Relaxed structures from a DFT study of Hf on Ga's site near the interface of amorphous HfO2 on amorphous InGa3Zn2O8

They can include metastable forms and reference structures, such as a clean host or a free molecule. Learned potentials proposed many of the starting structures, and made any amorphous part.

A periodic cell (Ga29Hf41In10O160Zn20, net moment 1 μB), relaxed in HSE06:
260
Lattice="11 0 0 0 11 0 0 0 25.96" pbc="T T T"
Ga 0.905 4.788 0.148
O 1.398 1.027 0.473
O 4.245 10.993 0.548
O 4.508 5.742 0.718
O 0.687 8.044 0.655
Hf 1.846 9.726 0.727
Zn 4.603 1.938 0.809
O 3.531 8.445 0.836
O 10.25 5.845 0.921
In 9.6 2.525 1.172
O 7.459 10.01 1.308
O 1.809 5.518 1.628
Zn 7.141 0.925 1.687
O 7.147 5.885 1.709
Zn 6.967 7.946 1.793
In 9.421 9.897 1.972
O 0.386 10.345 2.01
Zn 5.679 4.619 2.109
Ga 4.466 9.909 2.107
O 3.24 2.243 2.211
Ga 0.465 6.789 2.172
Ga 1.577 1.329 2.326
O 6.037 2.579 2.287
O 0.496 2.939 2.388
In 3.432 6.845 2.403
O 8.941 7.838 2.39
O 9.06 0.997 2.586
O 8.776 3.796 2.566
Ga 8.849 5.668 2.571
O 2.738 10.368 2.621
Zn 2.616 3.999 2.661
O 5.088 8.219 2.917
O 5.582 0.073 3.121
O 1.617 7.917 3.064
O 4.222 5.024 3.385
O 10.575 5.798 3.495
Zn 4.618 1.816 3.586
Ga 1.168 9.668 3.709
Zn 7.635 2.809 3.752
Ga 0.138 4.076 3.864
O 1.115 0.769 4.111
O 10.126 9.704 4.171
O 8.154 6.072 4.327
O 1.875 4.294 4.517
Ga 6.665 10.674 4.549
In 10.02 0.864 4.582
In 8.95 7.977 4.582
O 7.014 8.904 4.7
Ga 5.36 7.899 4.752
O 3.388 6.959 4.866
O 7.939 1.014 5.008
O 10.167 3.027 5.03
O 6.517 3.605 5.068
O 3.762 2.048 5.239
Ga 3.421 5.113 5.166
O 1.587 9.358 5.518
Ga 7.165 5.207 5.569
O 5.837 6.452 5.728
In 1.984 1.306 5.973
O 5.839 0.236 6.077
Ga 2.693 8.069 6.134
Zn 5.033 2.998 6.296
O 4.51 8.719 6.356
O 9.724 7.91 6.494
O 10.786 0.385 6.59
Zn 10.964 9.388 6.659
Ga 7.403 1.106 6.843
Ga 10.44 3.417 6.814
O 4.003 4.608 6.859
O 1.093 2.708 7.248
Ga 4.705 10.373 7.194
O 7.911 5.207 7.277
O 10.514 5.162 7.31
O 2.997 0.04 7.377
Zn 5.639 7.245 7.438
O 6.31 2.368 7.619
O 9.093 2.357 7.615
Ga 9.108 6.617 7.643
O 2.002 7.475 7.717
O 8.289 10.78 7.838
Ga 9.903 0.665 8.237
O 7.386 7.661 8.242
Zn 0.909 5.92 8.278
In 7.691 3.644 8.708
O 0.367 9.833 8.664
O 5.76 10.403 8.678
Ga 4.167 4.717 8.806
O 4.526 6.703 8.917
Ga 7.441 9.418 8.889
Ga 2.153 10.375 8.885
Zn 1.75 2.674 8.991
O 3.75 2.905 9.141
Zn 5.45 1.609 9.232
O 10.187 6.908 9.236
Ga 2.834 7.439 9.446
O 5.988 4.664 9.573
O 2.362 5.496 9.593
O 3.433 9.23 9.553
O 1.916 0.811 9.96
Ga 10.712 8.699 10.013
O 9.893 1.019 10.071
O 7.173 2.083 10.119
In 6.313 6.658 10.212
O 8.941 9.332 10.151
O 8.866 4.174 10.476
O 6.421 8.836 10.51
O 1.337 7.857 10.605
Ga 4.862 9.923 10.646
O 1.125 3.172 10.749
Ga 9.55 5.885 10.703
O 4.806 0.745 10.798
Ga 8.293 0.949 11.033
Zn 0.476 0.449 11.153
In 3.273 2.025 11.194
O 8.138 6.866 11.199
Ga 1.841 4.838 11.387
Zn 7.257 3.489 11.593
O 3.526 4.043 11.681
O 10.982 5.34 11.695
Ga 7.949 8.815 11.698
O 5.082 6.681 11.89
O 0.086 9.612 11.864
In 10.29 3.146 12.022
O 7.688 10.696 12.226
O 4.5 9.385 12.355
O 8.365 2.104 12.528
Ga 4.725 5.06 12.528
Ga 1.133 8.053 12.494
O 10.996 1.304 12.842
O 2.107 6.336 12.815
O 2.805 0.963 12.913
O 6.218 4.119 12.988
Zn 5.681 8.09 13.171
O 1.287 3.732 13.343
O 10.594 7.415 13.41
O 7.587 8.264 13.387
Zn 10.378 10.418 13.474
Zn 3.447 10.238 13.601
O 9.716 4.202 13.799
Hf 0.259 5.527 13.863
Hf 7.434 0.805 14.095
Hf 1.582 1.962 14.1
O 2.114 8.623 14.052
O 4.291 5.235 14.373
Zn 8.928 7.473 14.516
O 5.755 2.017 14.714
Hf 3.188 6.925 14.686
O 8.925 10.67 14.751
Hf 5.724 4.006 15.042
O 4.925 7.939 14.957
O 0.508 10.743 15.072
O 8.513 2.124 15.35
O 6.129 10.607 15.267
O 1.672 5.682 15.351
O 3.071 2.457 15.487
O 3.296 10.592 15.503
O 7.321 5.043 15.591
O 10.091 5.94 15.613
O 0.461 2.127 15.785
Hf 9.135 4.09 15.789
Hf 9.959 0.822 16.123
Hf 4.618 0.969 16.101
Hf 1.592 9.443 16.136
O 7.974 7.863 16.155
Hf 6.187 8.839 16.401
O 2.724 7.663 16.582
O 0.013 8.095 16.708
O 5.423 3.926 17.029
O 10.975 4.085 17.029
Hf 1.859 2.964 17.145
Hf 0.695 6.185 17.062
O 5.502 7.162 17.532
O 10.11 10.365 17.529
O 5.971 1.185 17.602
O 8.463 4.249 17.702
Hf 9.155 8.471 17.735
Hf 6.87 5.601 17.787
O 3.515 1.842 17.871
O 9.544 1.802 17.911
O 4.959 9.685 17.896
O 7.499 9.666 17.883
O 2.175 10.083 17.877
O 2.196 4.803 17.995
Hf 3.709 8.05 18.402
O 1.07 1.774 18.576
O 8.263 6.816 18.672
Hf 5.305 2.816 18.783
Hf 10.086 3.61 18.88
O 10.782 5.719 18.892
O 1.678 7.472 18.955
Hf 6.415 10.9 19.179
Hf 10.089 0.395 19.28
Hf 2.673 0.48 19.302
O 6.077 4.751 19.4
O 10.162 8.381 19.531
O 3.854 6.438 19.661
O 6.927 2.075 19.803
Hf 1.806 5.586 19.898
O 4.639 0.908 19.966
O 3.272 9.368 20.059
O 0.809 10.736 20.149
O 8.358 10.776 20.094
O 8.869 4.479 20.227
O 0.74 3.877 20.33
O 4.184 3.412 20.387
Hf 9.494 6.442 20.414
O 9.88 2.053 20.504
Hf 1 8.724 20.47
O 6.159 9.674 20.877
O 2.366 1.574 21.148
Hf 4.777 5.284 21.135
O 0.436 6.756 21.241
Hf 7.67 3.204 21.288
O 8.112 7.621 21.321
Hf 0.582 2.303 21.568
O 2.678 5.554 21.723
Hf 4.399 8.966 21.804
Hf 8.097 9.574 21.76
Hf 4.253 1.973 21.93
O 10.258 9.496 21.858
O 6.675 4.849 21.952
O 5.341 7.118 21.978
O 2.309 8.384 22.12
O 4.266 10.908 22.426
O 6.261 2.111 22.5
O 9.178 5.596 22.453
O 4.282 3.936 22.845
Hf 7.278 6.602 22.923
O 8.711 2.787 22.989
Hf 1.645 6.723 23.04
O 0.511 3.451 23.171
O 0.412 0.917 23.309
O 7.217 8.647 23.444
O 8.648 10.72 23.447
Hf 10.622 10.106 23.67
Hf 9.711 4.348 23.908
O 0.243 8.136 23.85
O 4.372 8.871 23.94
O 3.244 1.687 23.951
O 3.148 6.324 24.349
Hf 7.155 2.173 24.397
O 5.831 5.896 24.45
Hf 3.988 10.803 24.424
O 0.342 5.73 24.531
O 6.109 0.285 24.639
Hf 1.399 2.068 24.719
Hf 4.184 4.476 24.708
O 8.533 6.49 24.682
O 2.002 10.178 24.759
Hf 7.481 9.876 25.09
O 8.138 3.865 25.168
Hf 4.647 7.424 25.333
O 5.475 3.007 25.38
O 2.391 3.785 25.442
Hf 10.216 7.369 25.378
O 9.539 9.366 25.474
O 10.797 3.28 25.618
Zn 7.255 5.467 25.804
O 8.213 1.278 25.927
O 6.362 8.273 25.901

A periodic cell (Ga59Hf81In20O320Zn40, charge +1), relaxed in HSE06:
520
Lattice="11 11 0 -11 11 0 0 0 25.96" pbc="T T T"
Ga 0.903 4.914 0.139
Ga 0.868 15.723 0.167
O 0.632 1.36 0.398
O 1.437 12.02 0.503
Ga -9.221 9.324 0.563
O 4.275 10.979 0.568
O 4.485 5.752 0.727
O 0.676 8.11 0.661
Hf 1.869 9.769 0.729
O -6.74 11.007 0.665
Zn 4.663 12.902 0.839
O 4.514 16.755 0.755
O 0.509 19.013 0.825
O -0.771 5.949 0.944
O 3.513 8.445 0.874
O -7.557 8.469 0.898
O -0.74 16.742 0.922
Zn -6.312 12.939 0.959
In -1.226 2.463 1.111
In -1.422 13.515 1.174
O -3.5 9.99 1.289
O 7.665 9.993 1.323
O 1.82 16.475 1.625
O 1.792 5.545 1.665
O -3.821 5.85 1.714
Zn 7.066 7.98 1.75
Zn -3.873 11.9 1.683
Zn 7.303 11.884 1.686
O -3.851 16.887 1.701
Zn -4.003 7.925 1.806
In 9.755 9.819 1.82
O -9.996 10.35 1.936
In -1.553 9.906 1.962
O 0.404 10.378 2.039
Ga -6.533 9.805 2.103
Ga 4.473 9.871 2.106
O -4.854 13.662 2.131
Zn -5.349 15.62 2.065
Zn 5.71 15.588 2.11
Ga 0.451 6.825 2.192
Ga -9.619 12.289 2.152
O -7.881 13.045 2.192
O 3.279 13.221 2.232
Ga 0.507 17.729 2.237
O 6.104 13.531 2.319
O -1.989 18.774 2.33
O 0.563 3.026 2.428
In 3.412 6.816 2.426
O -2.054 7.874 2.418
Ga 1.603 12.318 2.35
O 0.52 13.928 2.383
In 3.47 17.792 2.434
O -2.16 3.726 2.518
Ga -2.116 5.608 2.544
O 9.331 11.872 2.485
O 2.757 10.378 2.649
O -1.932 11.984 2.588
O -2.169 14.785 2.612
Ga -2.144 16.658 2.55
Zn 2.588 3.869 2.702
Zn 2.629 14.969 2.659
O -5.811 8.102 2.878
O 5.087 8.2 2.929
O -5.291 11.087 3.03
O 1.599 7.928 3.102
O 5.631 11.029 3.09
O 1.714 18.823 3.119
O 4.178 4.962 3.36
O 4.254 15.965 3.404
O -0.429 5.802 3.513
O -7.706 10.174 3.47
O -0.415 16.781 3.53
Zn 4.655 12.755 3.587
Zn -3.521 13.851 3.633
Ga -9.521 9.63 3.72
Ga 1.172 9.677 3.725
Zn -7.002 12.03 3.721
Zn 7.673 13.843 3.732
Ga 0.151 4.095 3.907
Ga 0.137 15.047 3.857
O -0.725 20.636 3.961
O -9.851 11.749 4.078
O 1.121 11.779 4.139
O -0.859 9.71 4.208
O -2.834 6.039 4.304
O -2.835 17.084 4.312
Ga 6.722 10.636 4.501
Ga -4.317 10.676 4.511
In 10.077 11.78 4.507
O 1.886 15.271 4.517
In -1.954 18.968 4.496
O 1.871 4.288 4.579
In -2.05 7.961 4.569
In -0.989 11.877 4.578
Ga -5.625 7.885 4.74
Ga 5.423 7.89 4.73
O -3.983 8.906 4.719
O 7.087 8.877 4.663
O 3.401 6.933 4.852
O 7.999 11.979 4.928
O 3.446 17.919 4.903
O -0.813 2.984 5.026
O -3.051 11.982 5.027
O -0.782 14.003 5.052
O -4.46 14.604 5.083
O 6.578 14.57 5.098
Ga 3.431 5.093 5.156
O 3.791 13.012 5.239
Ga 3.432 16.073 5.168
O -7.351 12.971 5.3
O 1.611 9.367 5.533
Ga -3.809 5.198 5.568
Ga -3.806 16.207 5.556
O 1.573 20.283 5.573
O 5.85 6.441 5.716
O -5.115 6.452 5.732
O -5.205 11.234 6.019
O 5.896 11.222 6.022
In -9.12 12.236 6.029
In 1.995 12.306 5.977
Ga 2.712 8.056 6.104
Zn -5.97 13.93 6.186
Ga 2.727 19.033 6.155
O 4.537 8.72 6.312
Zn 5.057 13.974 6.288
O -6.467 8.688 6.374
O -0.218 0.319 6.549
O -1.274 7.893 6.481
O -1.283 18.904 6.453
Zn -0.04 9.389 6.638
O -0.208 11.388 6.601
Zn -0.002 20.316 6.704
Ga -0.583 3.395 6.803
O 4.036 4.56 6.831
Ga -3.64 12.065 6.821
Ga 7.453 12.11 6.788
Ga -0.531 14.418 6.822
O 4.032 15.578 6.856
Ga 4.738 10.38 7.138
Ga -6.306 10.361 7.165
O 1.009 2.618 7.322
O -0.476 5.136 7.297
O -3.066 5.185 7.279
O 1.125 13.706 7.255
O -3.067 16.2 7.266
O -0.461 16.165 7.307
Zn -5.354 7.235 7.436
Zn 5.645 7.235 7.422
O -8.021 10.988 7.396
O 3.032 11.042 7.365
O -1.936 2.312 7.571
Ga -1.886 6.609 7.64
O -4.7 13.349 7.589
O 6.324 13.328 7.601
O -1.879 13.378 7.629
Ga -1.885 17.617 7.621
O 2.031 7.442 7.685
O 2.018 18.454 7.738
O -2.718 10.78 7.825
O 8.304 10.755 7.79
O -3.605 7.649 8.238
O 7.394 7.656 8.218
Ga 9.912 11.632 8.208
Ga -1.114 11.685 8.22
Zn 0.916 5.907 8.259
Zn 0.912 16.913 8.309
O 0.402 9.798 8.643
O -5.234 10.399 8.634
O 5.773 10.395 8.633
In -3.315 3.619 8.7
In -3.311 14.626 8.688
O 0.374 20.825 8.674
Ga 4.186 4.691 8.766
Ga 4.182 15.698 8.808
O -6.466 6.68 8.913
O 4.532 6.684 8.893
Ga -3.559 9.411 8.876
Ga 7.441 9.412 8.86
Ga -8.829 10.343 8.923
Ga 2.175 10.363 8.867
Zn 1.765 2.664 9.017
Zn 1.767 13.666 9.001
O -7.247 13.893 9.143
O 3.767 13.891 9.142
O -0.802 6.891 9.218
Zn -5.55 12.595 9.212
Zn 5.468 12.564 9.212
O -0.816 17.907 9.224
Ga 2.837 7.417 9.424
O 3.443 9.206 9.537
O -5.003 15.655 9.539
Ga 2.845 18.41 9.466
O 2.366 5.477 9.574
O -7.554 9.197 9.587
O 6 15.654 9.558
O 2.37 16.478 9.61
O 1.929 11.797 9.942
Ga -0.273 8.695 10
O -9.067 11.788 9.981
O 9.902 12.002 10.034
Ga -0.294 19.693 10.025
O -2.05 9.315 10.129
O 8.934 9.333 10.131
O -1.105 11.994 10.054
O -3.828 13.075 10.108
O 7.175 13.069 10.111
In -4.68 6.648 10.207
In 6.31 6.644 10.2
O -2.132 4.166 10.447
O -4.573 8.838 10.493
O 6.415 8.828 10.481
O -2.145 15.171 10.46
O 1.343 7.837 10.59
Ga 4.854 9.894 10.649
O 1.331 18.842 10.607
Ga -1.443 5.872 10.689
Ga -6.131 9.91 10.669
O 1.122 14.159 10.747
Ga -1.454 16.875 10.695
O 1.138 3.159 10.765
O -6.191 11.729 10.779
O 4.806 11.713 10.774
Ga 8.309 11.943 11.015
Ga -2.7 11.951 11.028
Zn -10.529 11.442 11.145
Zn 0.486 11.447 11.138
O -2.854 6.857 11.177
In -7.713 13.012 11.213
In 3.291 13.007 11.192
O -2.864 17.867 11.173
Ga 1.852 4.834 11.383
Ga 1.838 15.81 11.414
Zn -3.74 14.486 11.591
Zn 7.274 14.484 11.59
O 3.535 4.033 11.683
O -0.016 5.324 11.684
Ga -3.041 8.813 11.684
Ga 7.939 8.816 11.68
O 3.532 15.025 11.684
O -0.03 16.327 11.699
O 0.095 9.604 11.846
O -5.915 6.673 11.878
O 5.091 6.665 11.881
O 0.075 20.596 11.854
In -0.692 3.144 12.04
In -0.708 14.145 12.044
O -3.298 10.692 12.217
O 7.682 10.696 12.203
O -6.476 9.383 12.377
O 4.506 9.365 12.358
Ga 4.73 5.051 12.538
Ga 1.138 8.042 12.482
O -2.628 13.106 12.52
O 8.394 13.1 12.502
Ga 4.727 16.054 12.527
Ga 1.133 19.035 12.5
O 0.008 1.286 12.832
O 2.111 6.322 12.802
O 0 12.296 12.824
O 2.104 17.321 12.822
O 2.805 11.947 12.901
O -8.17 11.958 12.935
O -4.772 15.116 12.995
O 6.218 15.105 12.976
Zn -5.307 8.069 13.182
Zn 5.691 8.07 13.176
O 1.282 14.719 13.336
O 1.278 3.716 13.351
O -0.405 7.407 13.389
O -3.401 8.249 13.366
O 7.597 8.258 13.37
O -0.405 18.405 13.418
Zn -0.612 10.419 13.465
Zn 10.391 10.408 13.475
Zn -7.542 10.221 13.625
Zn 3.452 10.227 13.601
O -1.291 4.208 13.794
O -1.284 15.195 13.823
Hf 0.26 5.525 13.86
Hf 0.255 16.518 13.881
O 2.116 8.616 14.039
Hf 1.581 1.944 14.111
Hf -3.566 11.8 14.108
Hf 7.431 11.796 14.084
Hf 1.586 12.941 14.106
O 2.112 19.614 14.055
O 4.297 5.234 14.379
O 4.296 16.237 14.369
Zn -2.076 7.455 14.512
Zn -2.068 18.484 14.527
Hf 3.192 6.928 14.688
O -2.062 10.675 14.746
O 8.93 10.669 14.732
O -5.248 13.026 14.729
O 5.754 13.007 14.711
Hf 3.183 17.92 14.706
O -6.081 7.938 14.96
O 4.938 7.931 14.96
Hf 5.726 14.999 15.039
O -10.48 10.756 15.072
O 0.534 10.772 15.055
Hf -5.266 15.014 15.062
O 1.67 5.69 15.347
O -4.876 10.614 15.272
O 6.146 10.599 15.261
O 8.501 13.125 15.327
O -2.496 13.123 15.362
O 1.669 16.672 15.37
O -7.705 10.585 15.522
O 3.305 10.584 15.5
O 3.072 13.445 15.479
O -7.947 13.453 15.504
O -3.679 5.041 15.575
O -0.918 5.944 15.601
O -3.67 16.044 15.624
O -0.908 16.935 15.629
O 0.439 2.146 15.781
Hf -1.869 4.087 15.787
O 0.452 13.155 15.779
Hf -1.858 15.085 15.821
O -3.05 7.87 16.14
Hf 1.591 9.45 16.136
Hf -1.032 11.832 16.126
Hf 9.949 11.829 16.111
Hf -6.399 11.982 16.108
Hf 4.633 11.955 16.11
Hf -9.418 9.442 16.158
O -3.007 18.881 16.164
Hf -4.833 8.844 16.418
Hf 6.195 8.839 16.41
O 2.732 7.675 16.576
O 2.715 18.668 16.6
O 0.011 8.098 16.686
O 0.008 19.095 16.735
O -0.034 4.106 17.033
O 5.425 14.938 17.025
Hf 0.69 6.193 17.059
Hf 1.867 13.981 17.142
O -5.587 14.936 17.05
O -0.03 15.085 17.058
Hf 0.687 17.18 17.086
Hf 1.836 2.969 17.157
O -5.516 7.174 17.542
O 5.516 7.16 17.545
O -0.884 10.361 17.509
O 10.101 10.375 17.523
O -5.067 12.193 17.617
O 5.994 12.189 17.602
O -2.548 4.275 17.698
Hf -1.857 8.482 17.709
O -2.536 15.234 17.739
Hf -4.144 5.618 17.785
Hf -4.131 16.583 17.821
Hf -1.848 19.471 17.767
O -1.467 1.839 17.878
O -6.058 9.688 17.93
O -3.514 9.676 17.878
O 4.953 9.694 17.869
O 7.499 9.663 17.909
O -8.832 10.081 17.894
O 2.155 10.093 17.878
O -1.445 12.78 17.927
O -7.515 12.851 17.892
O 3.541 12.852 17.86
O 2.184 4.81 17.998
O 2.191 15.817 18.007
Hf 3.725 8.048 18.398
Hf -7.32 8.061 18.437
O 1.035 1.766 18.58
O 1.113 12.799 18.57
O -2.745 6.844 18.662
O -2.742 17.806 18.698
Hf -5.732 13.82 18.81
Hf 5.318 13.82 18.78
Hf -0.936 3.655 18.882
O -0.229 5.756 18.893
O 1.688 7.487 18.943
Hf -0.908 14.585 18.911
O -0.227 16.714 18.92
O 1.659 18.482 18.995
Hf -4.635 10.9 19.182
Hf 6.449 10.919 19.204
Hf 10.099 11.444 19.248
Hf -0.952 11.34 19.297
Hf -8.35 11.483 19.327
Hf 2.694 11.493 19.286
O -4.908 15.729 19.445
O 6.084 15.76 19.399
O -0.837 8.44 19.507
O -0.86 19.373 19.573
O 3.853 6.428 19.661
O 3.841 17.434 19.664
O -4.11 13.077 19.813
O 6.946 13.085 19.802
Hf 1.793 5.605 19.903
Hf 1.795 16.59 19.917
O 3.297 9.379 20.042
O -6.4 11.917 19.998
O 4.665 11.915 19.956
O -7.763 9.386 20.105
O -2.709 10.784 20.089
O 8.404 10.789 20.12
O -2.138 4.534 20.234
O -10.223 10.745 20.161
O 0.81 10.764 20.16
O 0.729 3.9 20.324
O 0.752 14.862 20.342
O -2.109 15.457 20.293
Hf -1.526 6.511 20.414
Hf 1.024 8.748 20.438
O -6.833 14.424 20.425
O 4.204 14.419 20.395
Hf -1.517 17.432 20.448
O -1.149 2.099 20.476
O -1.082 13.01 20.483
Hf 0.961 19.738 20.525
O -4.919 9.716 20.907
O 6.199 9.685 20.878
O 2.411 12.548 21.139
Hf 4.766 16.302 21.144
Hf 4.744 5.299 21.171
O 0.433 6.816 21.231
O -8.671 12.598 21.151
O -2.958 7.674 21.295
Hf -3.418 14.237 21.292
Hf 7.67 14.241 21.279
O 0.413 17.733 21.281
O -2.869 18.628 21.367
Hf 0.618 13.247 21.531
Hf 0.54 2.32 21.562
O 2.658 5.598 21.735
O 2.677 16.559 21.739
Hf 4.43 8.997 21.799
Hf -2.994 9.617 21.768
O -0.845 9.554 21.829
Hf 8.165 9.586 21.794
Hf -6.661 9.011 21.873
Hf 4.28 12.983 21.933
O -4.336 4.887 21.952
O 5.335 7.141 21.983
O -5.715 7.152 22.006
Hf -6.809 12.983 21.986
O -4.366 15.875 22
O -0.67 20.445 21.95
O 2.314 8.443 22.102
O 2.274 19.382 22.164
O -1.841 5.713 22.424
O 4.331 10.928 22.434
O -6.809 10.937 22.532
O -4.799 13.126 22.52
O 6.281 13.136 22.503
O -1.863 16.605 22.565
Hf -3.757 6.649 22.912
O -2.331 13.742 22.944
O -6.782 14.945 22.882
O 4.287 14.948 22.858
O -2.263 2.837 22.963
Hf 1.647 6.8 23.04
Hf -3.749 17.644 22.967
O 0.538 14.394 23.146
Hf 1.621 17.7 23.067
O 0.474 3.5 23.154
O 0.419 0.941 23.263
O 0.418 11.897 23.297
O 7.187 8.71 23.44
O -3.861 8.675 23.459
O 8.726 10.704 23.497
O -2.448 10.764 23.453
Hf -0.477 10.15 23.633
O 0.238 8.237 23.835
Hf -0.281 21.116 23.766
Hf -1.344 4.45 23.891
O 4.369 8.877 23.936
O 3.285 12.695 23.945
Hf -1.256 15.218 23.852
O -6.742 8.909 24.029
O -7.858 12.696 24.048
O 0.318 19.12 23.975
O 3.123 6.363 24.368
Hf 4.051 10.813 24.433
Hf -3.902 13.178 24.409
Hf 7.162 13.224 24.398
O 3.103 17.311 24.402
O 0.339 5.842 24.505
O -5.214 5.937 24.454
O 5.805 5.926 24.477
O 0.294 16.677 24.533
Hf -7.113 10.847 24.561
Hf 1.254 2.213 24.678
Hf 4.149 4.492 24.75
O -2.474 6.553 24.677
O -4.958 11.309 24.696
O 6.161 11.307 24.682
Hf 1.438 13.005 24.718
Hf 4.164 15.464 24.72
O 2.082 10.247 24.781
O -2.595 17.71 24.78
O -2.98 3.974 25.037
O -9.127 10.245 24.953
Hf -3.573 9.901 25.109
Hf 7.531 9.893 25.109
O -2.855 14.888 25.122
Hf -6.386 7.426 25.347
Hf -0.784 7.443 25.366
Hf 4.632 7.449 25.352
O -5.564 14.02 25.385
O 5.459 14.019 25.418
O 2.371 14.757 25.44
Hf -0.814 18.287 25.4
O 2.345 3.841 25.472
O -1.493 9.412 25.454
O -1.372 20.396 25.539
O -0.316 3.565 25.56
O -0.209 14.196 25.598
Zn -3.775 5.546 25.794
Zn -3.745 16.457 25.797
O -4.694 8.288 25.94
O 6.296 8.385 25.947
O -2.806 12.293 25.922
O 8.24 12.378 25.93
